Computed values

Formula  Space group  Case  Functional  Equilibrium volume V0 (GGA-PBE) [Å^3/atom]  Formation energy (DFT-PBE) [eV atom⁻¹]
BiGaO3  Cm  compare: mixture  PBE  13.71  -1.493